Computed values

a-InGaZnO$_{4}$, interstitial H (charge 0; as H on metal; nearest metals Zn at 1.6 Å, In at 2.0 Å, Zn at 2.5 Å, Zn at 2.7 Å and Ga at 3.0 Å) by HSE06 on r2SCAN geometries (remark: not checked against measurements; a learned potential made the glass; the structure isn't a minimum in HSE06; this form is never the stable one in HSE06) => standard deviation of the complete electron paramagnetic resonance line shape from hyperfine coupling to indium, gallium and hydrogen nuclei 32.9 mT, rms width of the whole ESR spectrum from In, Ga and H hyperfine coupling with the dominant nucleus omitted 13.0 mT, spin participation ratio (as a fraction of a cell of about 170 atoms) 0.056